Calculated properties

r2SCAN gives In3 La7 [Immm, #71] (remark: metallic, and in good metals electrons carry most of the heat) a bulk modulus divided by modulus of rigidity of 2.17, a longitudinal sound velocity vL of 3.18 km/s, a transverse wave speed cT of 1.70 km/s, a mean sound velocity vm of 1.90 km/s, a θD of 177 K and a κL,min of 0.36 W/(m·K).
r2SCAN predicts that Rh1 Sc1 Zn1 Zr1 [P4mm, #99] has a reflectance at a wavelength of 450 nm of 46 %, a reflectance at a wavelength of 550 nm of 54 %, a reflectance at a wavelength of 633 nm of 56 % and a reflectance at a wavelength of 650 nm of 56 %.
r2SCAN gives Hf2 Sc3 Si4 [P41212, #92] an average Bader volume of Sc of 11.7 Å³, an average Bader volume of Hf of 15.6 Å³ and an average Bader volume of Si of 24.9 Å³.
r2SCAN+U predicts that Cs1 Eu1 Mn1 O3 [Cmcm, #63] has a magnetic moment of 0.00 μ_B/atom.
r2SCAN gives BaPt2In [P63/mmc] an In quadrupolar coupling constant CQ (absolute value) of 405 MHz and a highest NQR transition frequency for In of 67.5 MHz.
r2SCAN predicts that Al1 Pt1 Rh1 Ti1 [I-4m2, #119] has a mean atoms-in-molecules (AIM) charge on Ti of 1.53 e, a mean atoms-in-molecules (AIM) charge on Rh of -1.32 e, a mean atoms-in-molecules (AIM) charge on Pt of -2.03 e and a mean atoms-in-molecules (AIM) charge on Al of 1.81 e.
r2SCAN predicts that CuTaS2 [P63mc] has an electron occupation of the 3d subshell per copper atom of 9.7, a centre of gravity of the occupied Cu 3d states with respect to the Fermi energy of -3.76 eV, an electron occupation of the 5d subshell per tantalum atom of 4.1, a centre of gravity of the occupied Ta 5d states with respect to the Fermi energy of -4.37 eV, an electron occupation of the 3p subshell per sulfur atom of 4.6 and a centre of gravity of the occupied S 3p states with respect to the Fermi energy of -5.99 eV.
r2SCAN+rVV10 predicts that Ag2 As1 Sb1 Te4 [P2/m, #10] has a DOS(EF) of 0.27 per eV per atom.